Computed values

Calculations on the complex formed by a F atom occupying an O lattice site and a Hf vacancy in hafnium silicate (HfSiO$_4$) (I4$_1$/amd, #141) (charge 0, spin 1/2, about C1 symmetry, nucleus: Hf with 8 O at 2.11 to 2.27 Å, 4.17 Å from the atom with the most spin) with PBEsol on HSE06 geometries (remark: this charge is never the stable one; the isotropic part lacks core polarization) yield a Hf-177 isotropic HFCC of -1.50 MHz and a dipolar ¹⁷⁷Hf hyperfine coupling constant T (A∥ = a$_{iso}$ + 2T) of 0.18 MHz.